DFT results

| crystal | space group | functional | result |
|---|---|---|---|
| CrGeLiO$_{4}$ | Cmcm | a test of r2SCAN+U's magnetic order (no splitting calculated) | HSE06 mean altermagnetic band splitting 0.000 eV |
| zuktamrurite (FeP$_{2}$) | - | r2SCAN meta-GGA | magnetization M 0.0 μB/atom |
| NaPZn | R3m | r2SCAN+rVV10 | E$_{f}$ -0.4 eV/atom |
| ScCuGe | P-62m | r2SCAN meta-GGA | V/N 16 A^3/atom |
| CsMoP2S7 | C2 | r2SCAN meta-GGA | ρ 2.89 g cm⁻³; E$_{hull}$ (compound itself excluded from the hull) 65 meV atom⁻¹; cohesive energy 3.72 eV/atom |
| AlCeIr$_{2}$Si | P4/nmm | DFT (PBE) | V/N 18 A^3/atom |
| B$_{16}$Mn$_{5}$ | P2/m | r2SCAN meta-GGA | ρ 4.81 g cm⁻³; E$_{hull}$ (compound itself excluded from the hull) 32 meV atom⁻¹; cohesive energy 5.72 eV/atom; DOS(E$_{F}$) 0.13 per eV per atom |
| O$_{5}$V$_{2}$ | C2 | r2SCAN meta-GGA | magnetization M 0.0 μB/atom |